Simulation summary

According to r²SCAN, the (001) face of Cr2ScTe4 in C2/m (12.2 Å film) has a magnetic moment of 1.00 μB per atom.
According to GGA-PBEsol, the (11-20) surface of CoPd2Ni in R3m (4.0 Å film) has a magnetic moment of 0.88 μB per atom.
According to GGA-PBEsol, Fe3Ir in Pmmn (remark: doubtful) has a magnetic moment of 0.01 μB per atom.
At the r²SCAN level, the (11-20) face of MnSe in P6_3/mmc (7.5 Å film) (remark: not the ground state) shows a magnetic moment of 2.37 μB per atom.
At the r²SCAN+rVV10 level, the (11-20) surface of CoNi2Cu in R-3m (7.4 Å film) shows a magnetic moment of 0.84 μB per atom.
According to LDA, the (10-11) surface of U2PN2 in P-3m1 (11.6 Å film) has a magnetic moment of 0.31 μB per atom.
According to GGA-PBEsol, Al2PtCo5 in Amm2 has a magnetic moment of 0.80 μB per atom.
At the r²SCAN level, the (010) surface of MnIr5 in Cmmm (11.4 Å film) shows a magnetic moment of 0.40 μB per atom.
According to LDA+U, the (010) face of VTiO4 in P2_1/m (11.0 Å film) has a magnetic moment of 0.17 μB per atom.
According to r²SCAN, Al4FeV3Mn8 in Pm-3m (remark: doubtful) has a magnetic moment of 1.25 μB per atom.
At the HSE level, the (100) surface of Fe3Co in P4/nmm (8.4 Å film) shows a magnetic moment of 2.73 μB per atom.
According to GGA-PBEsol, the (110) surface of FePt4Pd4 in I4/mmm (11.6 Å film) has a magnetic moment of 0.56 μB per atom.
At the HSE level, the (101) face of MnTl2Cl2Br4 in I4/mmm (11.4 Å film) shows a magnetic moment of 0.33 μB per atom.
At the GGA-PBEsol level, a (110) film of AlNi2Ta (about 13 Å thick, with Fe for the outermost Ni) shows a magnetic moment of 0.05 μB per atom.
According to HISS, the (010) surface of K2AuCoO4 in Amm2 (8.8 Å film) has a magnetic moment of 0.25 μB per atom.
According to vdW-DF2, CuFeCoSn2 in Pmma has a magnetic moment of 0.29 μB per atom.
According to r²SCAN+rVV10, the (11-20) face of Ni3Pt2Co2 in R-3m (3.9 Å film) (remark: doubtful) has a magnetic moment of 1.08 μB per atom.
At the GGA-PBEsol level, the (101) surface of SmCo2Ge2 in I4/mmm (7.3 Å film) shows a magnetic moment of 1.18 μB per atom.
At the rVV10 level, a sheet of VMoSe2Te2 in Pm (1 layer) shows a magnetic moment of 0.14 μB per atom.
According to HSEsol, Zn4MnZr in F-43m has a magnetic moment of 0.21 μB per atom.
At the WC level, TiMn2Li2Se6 in P-31m shows a magnetic moment of 0.69 μB per atom.
At the B1WC level, NiCdCs2F6 in Fm-3m (remark: not the ground state) shows a magnetic moment of 0.20 μB per atom.
At the PBEsol+U+SOC level, PuOF in P4/nmm shows a magnetic moment of 1.55 μB per atom.
According to OFR2, Cr2FeSe4 in C2/m has a magnetic moment of 0.86 μB per atom.
According to WC, the (110) face of Pt3Fe2Mo in P4/mmm (7.6 Å film) has a magnetic moment of 1.14 μB per atom.
According to r²SCAN, the (110) face of InCu2Gd in Fm-3m (9.3 Å film) has a magnetic moment of 1.86 μB per atom.
At the r²SCAN+D3(BJ) level, HoSI in Pmmn shows a magnetic moment of 1.33 μB per atom.
At the AM05 level, the (110) face of L21 InMnNi2 (6.3 Å film) shows a magnetic moment of 1.07 μB per atom.
According to BEEF-vdW, the (100) face of AlCu3Ti2 in Cmmm (4.1 Å film) has a magnetic moment of 0.42 μB per atom.
According to HLE17, CrCoP in Pnma has a magnetic moment of 1.21 μB per atom.
According to r²SCAN, a (100) film of TiCo2Al (about 9 Å thick (on the ordered crystal's own axes), with Ga for the outermost Al) (remark: doubtful: the cells may be in different spin or electronic states, so their differences needn't come from the stated change) has a magnetic moment of 0.30 μB per atom.
At the r²SCAN level, the (101) face of Co6BaAs4 in I4/mmm (7.4 Å film) (remark: doubtful) shows a magnetic moment of 0.36 μB per atom.